## OH-terminated α-cristobalite SiO2(101) bearing 4.9 single Si–OH groups per square nanometer, surface O atom (bonded to Si, and to B of the adsorbate; 0.3 Å below the adsorbate-free surface's top heavy atom) beside the adsorbed product of the step O-BCl2* + H2O → O-BCl(OH)* + HCl (earlier: BCl3 binds at O-H and loses Cl as HCl), surface coverage 0.61 nm⁻²
PBEsol ΔSCF on r2SCAN+rVV10 geometries results
remark: its lab check passed, but had no case like this; the product may have lower forms
O 1s BE (vs. E_vac of the adsorbate-free surface, one-point calibration to experiment): 538.43 eV
XPS chemical shift of O 1s from the substrate component: 0.49 eV

## CoH(PF3)* → Co(PF3)* + H* on Al/Co-terminated CoAl(110)
harmonic transition-state theory on RPBE//rev-vdW-DF2 results
remark: a ligand is bound by another atom than usual; the program warned about an electronic state
log₁₀ of the forward rate constant kf (s⁻¹) at 200 °C: 13.0
log₁₀ of the forward rate constant kf (s⁻¹) at 300 °C: 13.1
log₁₀ of the forward rate constant kf (s⁻¹) at 400 °C: 13.1

## indium gallium zinc oxide (InGaZnO4) (space group P2/m), V_{O}–N_{O} center, two O sites in an ordered cation arrangement, one with 2 Ga + 2 Zn neighbours (mean distance 2.03 Å), the other with 3 In + 1 Zn (mean distance 2.12 Å), net moment of 0 μB in charge state +3 and 1 μB in charge state +2
hybrid DFT (HSE06) results
remark: one charge is never the lowest (negative U); a lower electronic state was found; the pair isn't bound at some charges; an unsure charge correction; one vibration describes it poorly; from an extrapolated curve; such values missed their lab check
dimensionless Huang–Rhys coupling constant S for the defect relaxing in charge state +2 from its charge +3 geometry: 140

## bare (0001)-oriented ruthenium surface, ordered monolayer of the carboxylic acid C13H26O2 (R-COOH → RCOO* + ½ H2, R = dodecyl), grafting density 3.97 molecules/nm², 1 per simulation cell
r2SCAN+rVV10 on rev-vdW-DF2 geometries results
remark: not checked against measurements
grafting energy per molecule from the vapour onto the ungrafted surface (favourable when negative): -2.39 eV
substrate work function before coating: 5.17 eV

## titanium silicide (TiSi2) (space group Fddd), randomly placed Si atoms on Ti sites, concentration 36% on the titanium sublattice, 11.9 per 100 sites overall
r2SCAN on PBEsol geometries results
remark: the lattice partly rebuilt itself on relaxing; a cell changed shape, which a film might not allow; not fully relaxed
estimated relative weight of Ti states in the Fermi-level PDOS: 64 %
estimated relative weight of Si states in the Fermi-level PDOS: 36 %

## amorphous In-Ga oxide (In:Ga = 1:2), O atom (bonded to 2 In and 1 Ga at 1.89 to 2.20 Å), defect-free, quenched sample 1
r2SCAN with semicore states results
remark: such values missed their lab check; a learned potential made the glass
¹⁷O quadrupolar coupling constant C_Q: 5.39 MHz

## [11-2] symmetric tilt Σ25(534) grain boundary in fcc-Ir
RPBE results
remark: the same calculation in r2SCAN missed its lab check
GB energy: 1.448 J/m²

## bare (110)-oriented molybdenum surface, surface Mo atom (bonded to H and 10 Mo, and to C of the adsorbate; level with the adsorbate-free surface's top heavy atom) beside intact adsorbed CoCp2, surface coverage 0.89 nm⁻²
PBEsol ΔSCF on r2SCAN+rVV10 geometries results
remark: its lab check passed, but had no case like this; partly dissociated, with a bond stretched by over 18%
BE(Mo 3d5/2) relative to the Fermi edge with single-line experimental calibration: 227.73 eV
XPS chemical shift of Mo 3d5/2 from the substrate component: -0.16 eV